Calculated properties

HSE06 predicts that Mo incorporated on the Y sublattice (Mo<sub>Y</sub>) in YAl<sub>3</sub>N<sub>4</sub> (No. 8) (an ordered alloy) has a nearest-neighbor Mo-N distance (charge state 0) of 1.95 Å, a Mo off-site displacement, q = 0 of 0.24 Å, a nearest-neighbor Mo-N distance (charge state -1) of 2.00 Å and a Mo off-site displacement, q = -1 of 0.31 Å.
HSE06 gives Mo incorporated on the Sc sublattice (Mo<sub>Sc</sub>) in ordered Sc<sub>0.125</sub>Al<sub>0.875</sub>N (No. 8) (an ordered alloy) a nearest-neighbor Mo-N distance (charge state +3) of 1.85 Å, a Mo off-site displacement, q = +3 of 0.02 Å, a nearest-neighbor Mo-N distance (charge state +2) of 1.88 Å, a Mo off-site displacement, q = +2 of 0.04 Å, a nearest-neighbor Mo-N distance (charge state +1) of 1.95 Å and a Mo off-site displacement, q = +1 of 0.09 Å.
HSE06 predicts that interstitial Mo in GaAl7N8 (Cm) (an ordered alloy) has a nearest-neighbor Mo-N distance (charge state +3) of 2.05 Å, a nearest-neighbor Mo-N distance (charge state +2) of 2.06 Å, a nearest-neighbor Mo-N distance (charge state +1) of 2.17 Å, a nearest-neighbor Mo-N distance (charge state 0) of 2.22 Å and a nearest-neighbor Mo-N distance (charge state -2) of 2.24 Å.